Calculated properties

At the Meep, on r2SCAN level, hexagonal ZnTi3N2 [P63/mmc] shows a WGP ER (λ = 365 nm) of 20.4 dB and a WGP transmission T (λ = 365 nm) of 64 %.
According to Meep, on r2SCAN, monoclinic NiCo3O6 [P2/m] has a WGP ER (λ = 365 nm) of 19.7 dB and a WGP transmission T (λ = 365 nm) of 65 %.
At the Meep, on r2SCAN level, orthorhombic Sc2Ni3B6 [Cmmm] shows a WGP ER (λ = 365 nm) of 24.1 dB and a WGP transmission T (λ = 365 nm) of 65 %.
At the Meep, on r2SCAN+U with the gap of HSE06 level, HfV2O6 [Pbcn] shows a WGP ER (λ = 365 nm) of 6.8 dB and a WGP transmission T (λ = 365 nm) of 82 %.
At the Meep, on r2SCAN level, hexagonal Hf2Se [P63/mmc] shows a WGP ER (λ = 365 nm) of 29.9 dB and a WGP transmission T (λ = 365 nm) of 65 %.
According to an index that was given by hand, HgGaSbTe [R3m] (gap: HSE06, wavelength: 365, period: 100, width: 30, height: 150) (remark: with an index that was given by hand) has a WGP ER (λ = 365 nm) of 28.5 dB, an index of refraction of the film at 365 nm of 3.47 and an imaginary part of the film's refractive index at 365 nm of 1.63.
At the an index that was given by hand level, Heusler Ni2MnGe [Fm-3m] (gap: HSE06, wavelength: 365, period: 100, width: 30, height: 150) (remark: with an index that was given by hand) shows a WGP ER (λ = 365 nm) of 30.5 dB, a WGP transmission T (λ = 365 nm) of 68 %, an index of refraction of the film at 365 nm of 2.18 and an imaginary part of the film's refractive index at 365 nm of 3.22.
According to Meep, on r2SCAN+rVV10, orthorhombic Pd2GaTe [Pmmn] has a WGP ER (λ = 365 nm) of 23.6 dB and a WGP transmission T (λ = 365 nm) of 65 %.
According to Meep, on r2SCAN+rVV10, orthorhombic Sc7Ge2Te2 [Imm2] has a WGP ER (λ = 365 nm) of 21.6 dB and a WGP transmission T (λ = 365 nm) of 66 %.
According to Meep, on r2SCAN, Ag [Fm-3m] has a WGP ER (λ = 365 nm) of 4.9 dB and a WGP transmission T (λ = 365 nm) of 52 %.
According to Meep, on r2SCAN+U with the gap of HSE06, AgPS [Pnma] has a WGP ER (λ = 365 nm) of 15.8 dB and a WGP transmission T (λ = 365 nm) of 74 %.
At the Meep, on r2SCAN level, monoclinic Sc2NiGe [P21/m] shows a WGP ER (λ = 365 nm) of 23.8 dB and a WGP transmission T (λ = 365 nm) of 65 %.
At the Meep, on r2SCAN level, monoclinic Sc2Zr3C4 [C2/m] shows a WGP ER (λ = 365 nm) of 21.9 dB and a WGP transmission T (λ = 365 nm) of 67 %.
At the Meep, on r2SCAN level, LaAu9Zn3 [C2/m] shows a WGP ER (λ = 365 nm) of 20.7 dB and a WGP transmission T (λ = 365 nm) of 64 %.
According to Meep, on r2SCAN+rVV10, BaCu4S4 [P-3m1] has a WGP ER (λ = 365 nm) of 13.5 dB and a WGP transmission T (λ = 365 nm) of 73 %.
At the an index that was given by hand level, tetragonal Nb2FeB2 [P4/mbm] (gap: HSE06, wavelength: 365, period: 100, width: 30, height: 150) (remark: with an index that was given by hand) shows a WGP ER (λ = 365 nm) of 29.4 dB, a WGP transmission T (λ = 365 nm) of 65 %, an index of refraction of the film at 365 nm of 2.55 and an imaginary part of the film's refractive index at 365 nm of 2.55.
At the Meep, on r2SCAN+U level, orthorhombic YBiCr2O8 [F222] (gap: own, wavelength: 365, period: 100, width: 30, height: 150) shows a WGP ER (λ = 365 nm) of 5.3 dB and a WGP transmission T (λ = 365 nm) of 85 %.
At the Meep, on r2SCAN level, Mg2Zn17 [R-3m] shows a WGP ER (λ = 365 nm) of 29.2 dB and a WGP transmission T (λ = 365 nm) of 82 %.
According to an index that was given by hand, hexagonal HfTe [P-6m2] (gap: HSE06, wavelength: 365, period: 100, width: 30, height: 150) (remark: with an index that was given by hand) has a WGP ER (λ = 365 nm) of 24.0 dB, a WGP transmission T (λ = 365 nm) of 66 %, an index of refraction of the film at 365 nm of 2.59 and an imaginary part of the film's refractive index at 365 nm of 1.93.
At the Meep, on r2SCAN level, Mg14AgIn [P3m1] shows a WGP ER (λ = 365 nm) of 21.7 dB and a WGP transmission T (λ = 365 nm) of 83 %.
At the Meep, on r2SCAN level, Mg3Ag5 [Cmmm] shows a WGP ER (λ = 365 nm) of 15.7 dB and a WGP transmission T (λ = 365 nm) of 64 %.
According to Meep, on r2SCAN with the gap of HSE06, orthorhombic perovskite LuCoO3 has a WGP ER (λ = 365 nm) of 2.7 dB and a WGP transmission T (λ = 365 nm) of 92 %.
According to Meep, on r2SCAN+U with the gap of HSE06, cubic Ni4TiGeO8 [F-43m] has a WGP ER (λ = 365 nm) of 0.0 dB and a WGP transmission T (λ = 365 nm) of 96 %.
According to Meep, on r2SCAN, cubic Tm4NiIn [F-43m] has a WGP ER (λ = 365 nm) of 23.0 dB and a WGP transmission T (λ = 365 nm) of 66 %.
According to Meep, on r2SCAN, τ-Ti3Co20B6 has a WGP ER (λ = 365 nm) of 34.1 dB and a WGP transmission T (λ = 365 nm) of 67 %.
At the Meep, on r2SCAN level, orthorhombic Ac3Zn8 [Immm] shows a WGP ER (λ = 365 nm) of 26.2 dB and a WGP transmission T (λ = 365 nm) of 66 %.
According to Meep, on r2SCAN, trigonal Y2Hf3N4 [P-3m1] has a WGP ER (λ = 365 nm) of 10.5 dB and a WGP transmission T (λ = 365 nm) of 71 %.
At the Meep, on r2SCAN with the gap of HSE06 level, triclinic LiNb2O5 [P1] shows a WGP ER (λ = 365 nm) of 3.1 dB and a WGP transmission T (λ = 365 nm) of 88 %.
According to Meep, on r2SCAN, orthorhombic TiSe5 [Cmcm] has a WGP ER (λ = 365 nm) of 28.7 dB and a WGP transmission T (λ = 365 nm) of 65 %.
At the Meep, on r2SCAN level, MgZn9Al2 [I41/amd] shows a WGP ER (λ = 365 nm) of 29.2 dB and a WGP transmission T (λ = 365 nm) of 83 %.
At the Meep, on r2SCAN with the gap of HSE06 level, rhombohedral ZnCr3(SO4)6 [R3] (gap: HSE06, wavelength: 365, period: 100, width: 30, height: 150) shows a WGP ER (λ = 365 nm) of 0.3 dB and a WGP transmission T (λ = 365 nm) of 94 %.
According to Meep, on r2SCAN, Nd4Rh2Hg5 [P2/m] has a WGP ER (λ = 365 nm) of 22.9 dB and a WGP transmission T (λ = 365 nm) of 65 %.